Calculations on 1L-SnTe in the SnS-type phase (biaxial strain of -2%, optimized from a polar starting geometry) with HSE06 on r2SCAN+rVV10 geometries (remark: not checked against measurements) yield a calculated bandgap energy of 0.74 eV. Calculations on antipolar orthorhombic (Pbca) ZrO2 with La on 6.25% of the cation sites and compensating vacancies on 1.56% of the O sites, with the dopants filling adjacent cation planes in turn, normal to the polar phase's c axis (stress-free, Zr30La2O63 cell) with r²SCAN (remark: not checked against measurements) yield a calculated bandgap energy (counting any defect levels) of 3.80 eV. Calculations on the rutile modification of TiO2 (space group P1, (101) layer strained 25% of the way from its unstrained lattice to that of WO2) with GGA-PBEsol (remark: not checked against measurements; its symmetry isn't settled) yield a calculated bandgap energy of 1.92 eV. Calculations on anatase TiO2 with 1 In for Ti and 1 interstitial H in 8 formula units (lowest arrangement found, stress-free, space group Cm) with HSE06 on r2SCAN+rVV10 geometries (remark: not checked against measurements) yield a calculated bandgap energy of 3.67 eV. Calculations on SrTiO3 perovskite with 2 Sc on Ti sites and 1 oxygen vacancy per 8 f.u. (stress-free P1 structure, lowest-energy arrangement identified) with r2SCAN+rVV10 (remark: not checked against measurements) yield a calculated bandgap energy of 2.85 eV. With HSE06 on r2SCAN+rVV10 geometries, we obtain for wurtzite-type GaN with scandium substituted on 41.7% of the cation sites (ε = +3% (biaxial), (0001) film, Ga28Sc20N48 SQS supercell, collective wurtzite-to-wurtzite inversion via the layered-hexagonal geometry) a calculated bandgap energy (at the transition state) of 2.89 eV. Calculations on the polar Pca2₁ phase of Hf0.5Zr0.5O2 with 18.8 cat.% Ce (cell and ions relaxed to zero stress, single Hf13Zr13Ce6O64 SQS cell) with GGA-PBEsol (remark: not checked against measurements) yield a calculated bandgap energy (counting any defect levels) of 1.96 eV. With HSE, we obtain for ZrO2 with the monoclinic P21/c structure and dual cation substitution by Gd (3.12%) and Ta (3.12%) (cell and ions relaxed to zero stress, single Zr30GdTaO64 SQS cell) (remark: not checked against measurements; 4f levels left out) a calculated bandgap energy (counting any defect levels) of 5.16 eV. With HSE06 on r2SCAN+rVV10 geometries, we obtain for the (31-40)-oriented 180° domain wall in CuI with the wurtzite structure (IDB* wall with one kink per 3.5 unit cells, moving by kink propagation) (remark: not checked against measurements; small changes of the gap are unreliable) a calculated bandgap energy (of a single domain, on the supercell's k-mesh) of 2.63 eV, a calculated bandgap energy (with the walls, on the supercell's k-mesh) of 2.59 eV, an E_VBM − E_VBM(single domain) of -0.04 eV and a conduction band edge relative to a single domain's of -0.09 eV. With GGA-PBEsol, we obtain for monoclinic (P21/c) HfO2 (clamped to the polar phase's (001) plane at +2% biaxial strain, in its own lowest orientation) (remark: not checked against measurements) a calculated bandgap energy of 3.98 eV. Calculations on polar orthorhombic (Pca21) ZrO2 with Ni on 3.12% of the cation sites and compensating vacancies on 1.56% of the O sites (stress-free, one quasi-random Zr31NiO63 cell, uniform polarization reversal through the tetragonal structure) with HSE06 on r2SCAN+rVV10 geometries yield a calculated bandgap energy (at the transition state) of 4.61 eV. Calculations on the AbA BcB AbA BcB AbA BcB polytype of 6-layer MoS2 (anion positions in capital letters, lowest atomic plane first) with rev-vdW-DF2 (remark: not checked against measurements) yield a calculated bandgap energy of 0.92 eV.